titanium platinum ruthenium silicide Ti₂PtRuSi₂ in Pmn2₁, orthorhombic | DFT-PBEsol | compression modulus: 208 GPa
CrMoAu₁₀ intermetallic in C2/m, monoclinic | PET-OMat-S (machine-learned potential) | compression modulus: 97 GPa
ZnSnPAs in I2₁2₁2₁, orthorhombic | DFT-PBEsol | compression modulus: 67 GPa
GaB3N3As in R3m | DFT-PBEsol | compression modulus: 205 GPa
chromium nickel selenide CrNiSe₂ in P-31m, trigonal | PET-OMat-S (machine-learned potential) (remark: not the ground state) | compression modulus: 85 GPa
Al3BAs2P2 in Fmm2 | DFT-PBEsol | compression modulus: 92 GPa
CaAuCd₃ intermetallic in I4mm, tetragonal | PET-OMat-S (machine-learned potential) | compression modulus: 46 GPa
CaZn2Al2 in P4/mmm | DFT-HSE06 | compression modulus: 63 GPa